Q: What does ωB97M-V//ωB97X-D3(BJ) give for gas-phase fragmentation of the Al(GeH3)Cl2⁻ anion to Al(GeH3)Cl⁻ and atomic chlorine (remark: not checked against measurements)?
A: The dissociation energy at 0 K is 4.12 eV.

Task: estimate the ωB97M-V//ωB97X-D3(BJ) result for the gas-phase dissociation SnCl2(OEt)⁻ → SnCl(OEt)⁻ + Cl (remark: not checked against measurements).
Answer: dissociation energy at 0 K 4.56 eV

Task: estimate the ωB97M-V//ωB97X-D3(BJ) result for the gas-phase dissociation GaH(OMe)2⁺ (rearranged) → Ga(OMe)2⁺ + H (remark: not checked against measurements).
Answer: dissociation energy at 0 K 1.98 eV

Q: What does ωB97M-V//ωB97X-D3(BJ) give for H loss from MoH(CO)3⁺ to give Mo(CO)3⁺ in the gas phase (remark: not checked against measurements)?
A: The dissociation energy at 0 K is 2.48 eV.

Q: What does ωB97M-V//ωB97X-D3(BJ) give for the gas-phase reaction Si2HCl5⁺ → SiCl3SiHCl⁺ (rearranged) + Cl (parent molecule: pentachlorodisilane) (remark: not checked against measurements)?
A: The dissociation energy at 0 K is 2.37 eV.

Q: What does ωB97M-V//ωB97X-D3(BJ) give for the gas-phase dissociation Ga(EtCp)Me2⁺ (rearranged) → GaMe2⁺ + EtCp (remark: not checked against measurements)?
A: The dissociation energy at 0 K is 1.44 eV.

Task: estimate the ωB97M-V//ωB97X-D3(BJ) result for the gas-phase dissociation TiF4(OH2)⁺ (in loosely held pieces) → TiF4 + H2O⁺ (remark: not checked against measurements; DFT may falsely share the charge between the ion's pieces).
Answer: dissociation energy at 0 K 1.15 eV

Q: What does ωB97M-V//ωB97X-D3(BJ) give for the gas-phase dissociation RuCpH⁻ → RuH⁻ + Cp (remark: not checked against measurements; a ground state's spin is unsure; spin-contaminated)?
A: The dissociation energy at 0 K is 3.64 eV.

Q: What does ωB97M-V//ωB97X-D3(BJ) give for the dissociation of rearranged MnO2F⁺ into MnOF and O⁺ in the gas phase (remark: not checked against measurements; unsure, as CCSD(T) disagrees; spin-contaminated)?
A: The dissociation energy at 0 K is 7.67 eV.

Q: What does ωB97M-V//ωB97X-D3(BJ) give for the gas-phase dissociation GeH3(OSiMe3)⁻ → GeH2(OSiMe3)⁻ + H (remark: not checked against measurements; the ion is at best metastable)?
A: The dissociation energy at 0 K is 0.99 eV.

Q: What does ωB97M-V//ωB97X-D3(BJ) give for the gas-phase dissociation MoO2(OMe)⁻ → MoO(OMe) + O⁻ (remark: not checked against measurements)?
A: The dissociation energy at 0 K is 6.60 eV.

Task: estimate the ωB97M-V//ωB97X-D3(BJ) result for the gas-phase dissociation IrHCl2⁺ → IrHCl + Cl⁺ (remark: not checked against measurements).
Answer: dissociation energy at 0 K 6.93 eV

Task: estimate the ωB97M-V//ωB97X-D3(BJ) result for the dissociation of gaseous Al(SiH3)Cl⁻ into AlCl⁻ and SiH3 (remark: not checked against measurements).
Answer: dissociation energy at 0 K 2.82 eV

Q: What does ωB97M-V//ωB97X-D3(BJ) give for the gas-phase dissociation InF2(NH2)⁻ → InF2⁻ + NH2 (remark: not checked against measurements)?
A: The dissociation energy at 0 K is 1.38 eV.

Task: estimate the ωB97M-V//ωB97X-D3(BJ) result for the gas-phase dissociation GaCl2(NMe2)⁺ → GaCl(NMe2) + Cl⁺ (remark: not checked against measurements).
Answer: dissociation energy at 0 K 8.99 eV

Task: estimate the ωB97M-V//ωB97X-D3(BJ) result for F⁻ formation from gas-phase SiF3(OCH2CF3)⁻ by neutral loss of SiF2(OCH2CF3) (remark: not checked against measurements; the ion is at best metastable).
Answer: dissociation energy at 0 K 3.44 eV

Q: What does ωB97M-V//ωB97X-D3(BJ) give for the gas-phase fragmentation of NbI⁺ to I⁺ and neutral Nb (remark: not checked against measurements; includes a large, rough spin-orbit shift)?
A: The dissociation energy at 0 K is 6.35 eV.

Q: What does ωB97M-V//ωB97X-D3(BJ) give for the gas-phase fragmentation of HfH⁺ to H⁺ and neutral Hf (remark: not checked against measurements; includes a large, rough spin-orbit shift; spin-contaminated; an atom's spin-orbit lowering may be too small)?
A: The dissociation energy at 0 K is 9.44 eV.

Task: estimate the ωB97M-V//ωB97X-D3(BJ) result for H loss from CH2SH⁺ to give H2CS⁺ in the gas phase (parent molecule: sulfanylmethyl radical) (remark: not checked against measurements).
Answer: dissociation energy at 0 K 3.63 eV

Q: What does ωB97M-V//ωB97X-D3(BJ) give for the gas-phase dissociation WHF5⁻ → WF5 + H⁻ (remark: not checked against measurements)?
A: The dissociation energy at 0 K is 4.32 eV.

Q: What does ωB97M-V//ωB97X-D3(BJ) give for the gas-phase dissociation RhCp(CO)(PH3)⁻ → Rh(CO)(PH3)⁻ + Cp (remark: not checked against measurements)?
A: The dissociation energy at 0 K is 2.56 eV.

Task: estimate the ωB97M-V//ωB97X-D3(BJ) result for the gas-phase dissociation Mo(iPrCp)H2⁻ → Mo(iPrCp)H⁻ + H (remark: not checked against measurements; a ground state's spin is unsure).
Answer: dissociation energy at 0 K 3.11 eV

Task: estimate the ωB97M-V//ωB97X-D3(BJ) result for the gas-phase dissociation Ti(GeH3)Cl3⁺ (rearranged) → TiCl3 + GeH3⁺ (remark: not checked against measurements).
Answer: dissociation energy at 0 K 1.46 eV

Q: What does ωB97M-V//ωB97X-D3(BJ) give for the gas-phase dissociation Mo(iPrCp)2H2⁻ → Mo(iPrCp)2H + H⁻ (remark: not checked against measurements; the ion is at best metastable)?
A: The dissociation energy at 0 K is 1.60 eV.

Q: What does ωB97M-V//ωB97X-D3(BJ) give for the gas-phase dissociation MoCl⁻ → Mo⁻ + Cl (remark: not checked against measurements; a ground state's spin is unsure)?
A: The dissociation energy at 0 K is 4.35 eV.

Task: estimate the ωB97M-V//ωB97X-D3(BJ) result for the gas-phase dissociation AsCl2(SMe)⁻ → AsCl(SMe) + Cl⁻ (remark: not checked against measurements).
Answer: dissociation energy at 0 K 1.22 eV

Q: What does ωB97M-V//ωB97X-D3(BJ) give for the Sb⁻ + O dissociation channel of gas-phase SbO⁻ (remark: not checked against measurements)?
A: The dissociation energy at 0 K is 4.55 eV.

Q: What does ωB97M-V//ωB97X-D3(BJ) give for the gas-phase dissociation MoF5(SH)⁻ → MoF4(SH)⁻ + F (remark: not checked against measurements)?
A: The dissociation energy at 0 K is 4.12 eV.

Q: What does ωB97M-V//ωB97X-D3(BJ) give for the reaction RuCl(OH)⁺(g) → RuCl⁺(g) + OH(g) (remark: not checked against measurements)?
A: The dissociation energy at 0 K is 2.75 eV.

Task: estimate the ωB97M-V//ωB97X-D3(BJ) result for gas-phase fragmentation of the GeH(CF3)⁻ anion to Ge(CF3)⁻ and atomic hydrogen (remark: not checked against measurements).
Answer: dissociation energy at 0 K 2.90 eV

Task: estimate the ωB97M-V//ωB97X-D3(BJ) result for Cl⁻ formation from gas-phase HfClBr2⁻ by neutral loss of HfBr2 (remark: not checked against measurements; spin-contaminated).
Answer: dissociation energy at 0 K 2.83 eV

Q: What does ωB97M-V//ωB97X-D3(BJ) give for the gas-phase dissociation SiMe(OMe)3⁺ → Si(OMe)3 + CH3⁺ (remark: not checked against measurements)?
A: The dissociation energy at 0 K is 4.47 eV.